First-principles data

Q: What does TASK give for triclinic C7H5N3S6 [P-1] (remark: doubtful)?
A: The electron effective mass m* is 2.17 m_e.